Computed values

DFT-HSE06 run on β-Ga2O3 (C2/m), Mg on Ga's site next to S on O's site, charge 0, spin 1/2, on the O site with 3 Ga at a mean 1.91 Å and the Ga site with 6 O at a mean 2.00 Å, about C1 symmetry, nucleus: Ga with 3 O at 1.81 to 1.83 Å and 1 S at 2.21 Å, 2.21 Å from the atom with the most spin (remark: this charge is never the stable one; the isotropic part lacks core polarization) finished: A_iso(⁶⁹Ga) = -48.5 MHz, b(⁶⁹Ga) (axial hf term, A∥ = a + 2b) = -1.75 MHz
DD-PBE0 on HSE06 geometries run on wurtzite GaN, complex formed by gallium-site iron and gallium-site cadmium, charge 0, spin 2, about C1 symmetry, nucleus: Ga with 4 N at 1.93 to 1.96 Å, 3.23 Å from the atom with the most spin (remark: the isotropic part lacks core polarization) finished: A_iso(⁶⁹Ga) = 21.7 MHz, b(⁶⁹Ga) (axial hf term, A∥ = a + 2b) = 2.00 MHz
DFT-HSE06 run on cubic GaP, antisite gallium on the phosphorus sublattice, charge -1, spin 1/2, about Cs symmetry, nucleus: Ga with 4 P at 2.36 Å, 6.01 Å from the atom with the most spin, mean of 2 alike (remark: the isotropic part lacks core polarization) finished: A_iso(⁶⁹Ga) = 48.2 MHz, b(⁶⁹Ga) (axial hf term, A∥ = a + 2b) = 5.62 MHz
PBEsol on HSE06 geometries run on zinc-blende GaAs (F-43m), O on As's site next to interstitial H, charge +1, spin 1/2, about Cs symmetry, nucleus: Ga with 4 As at 2.45 to 2.46 Å, 3.95 Å from the atom with the most spin (remark: this charge is never the stable one; the isotropic part lacks core polarization) finished: A_iso(⁶⁹Ga) = 85.2 MHz, b(⁶⁹Ga) (axial hf term, A∥ = a + 2b) = 5.04 MHz
DD-PBE0 on HSE06 geometries run on ZnGaInO4 (P2/m), complex formed by indium-site tungsten and oxygen-site nitrogen, Ga and Zn ordered in rows, charge +1, spin 1/2, on the In site with 6 O at a mean 2.19 Å and the O site with 1 Ga and 3 In at a mean 2.15 Å, about Cs symmetry, nucleus: Ga with 4 O at 1.88 to 2.08 Å and 1 N at 2.04 Å, 3.48 Å from the atom with the most spin (remark: sensitive to the k-mesh; rough, as it's sensitive to the k-mesh; the isotropic part lacks core polarization) finished: A_iso(⁶⁹Ga) = 2.71 MHz, b(⁶⁹Ga) (axial hf term, A∥ = a + 2b) = -0.60 MHz
PBEsol on HSE06 geometries run on rock-salt MgO, complex formed by magnesium-site gallium and magnesium-site boron, charge +1, spin 1/2, about Cs symmetry, nucleus: Ga with 6 O at 1.96 to 2.13 Å, part of the defect, 3.47 Å from the atom with the most spin (remark: this charge is never the stable one; the isotropic part lacks core polarization) finished: A_iso(⁶⁹Ga) = 102 MHz, b(⁶⁹Ga) (axial hf term, A∥ = a + 2b) = 0.30 MHz